First-principles data

Crystal; Space group; System; Theory; Remark; Result
cation-codoped polar orthorhombic HfO2 containing Al (6.25% of cation sites) and Ta (6.25% of cation sites); -; stress-free, one quasi-random Hf28Al2Ta2O64 cell, uniform polarization reversal through the tetragonal structure; r²SCAN+rVV10; "not checked against measurements; the tetragonal structure is distorted"; "energy barrier to polarisation reversal, ΔE_b 53.9 meV per formula unit; energy difference between the reversed and initial states at fixed dopant positions 2.5 meV per formula unit; half of the polarisation reversal 2P_s along the c-axis 49.3 μC cm⁻²"
non-crystalline SiO2 with 4.1 surface OH groups per square nanometer; -; "reaction O-H* + HfCp(NMe2)3 → O-Hf(C5H5)(NMe2)2* + HNMe2 (HfCp(NMe2)3 = (cyclopentadienyl)tris(dimethylamido)hafnium) at a full inhibitor layer of methanesulfonic acid (bound by MeSO3H + OH* → CH3SO3* + H2O; 3.4 per nm²), less one molecule per cell,, 1.45 nm² cell"; rev-vdW-DF2//r²SCAN+rVV10; "not checked against measurements; an unconfirmed saddle; one patch of a glass that a learned potential made; the slab has a lower form"; "apparent barrier (transition state vs. separated reactants) -0.14 eV; reaction barrier from the adsorbed state 0.55 eV; ΔE‡ shift of the TS level by the inhibitor (inhibited − uninhibited, best site on each) 1.32 eV"
molybdenite (MoS2); P6_3/mmc; defect pair of S-site Cl and a H interstitial defect, 2H polytype, at the measured lattice, charge 0, atom: Mo with 1 H at 1.62 Å and 5 S at 2.38 to 2.39 Å, 1.6 Å from the defect; r²SCAN ΔSCF; such values missed their lab check, which had only other elements; "Mo 3d core-electron binding energy shift (ΔCEBE) relative to the pristine lattice -0.63 eV; initial-state Mo 3d binding-energy shift with respect to the pristine crystal -0.70 eV; core-hole screening component of the molybdenum 3d XPS chemical shift vs. the defect-free crystal 0.07 eV"
interstitial O in amorphous InGaZnO4; -; at a site where it rests at charge 0 as a peroxide ion, with O bonded to Ga at 1.96 Å, Zn at 2.07 Å, In at 2.38 Å, and O bonded to Ga at 2.05 Å, Ga at 2.12 Å, In at 2.38 Å; r2SCAN; "a learned potential made the glass; not checked against measurements, and a related check on crystals missed; a single hole may be bound too weakly; one site in one model; includes a lasting rearrangement of the glass"; "acceptor level (0/1−) below E_c 0.80 eV; double acceptor level (1−/2−) below E_c 1.04 eV; acceptor ionization energy (0/1−) 0.74 eV; double acceptor level (1−/2−) above E_v 0.50 eV"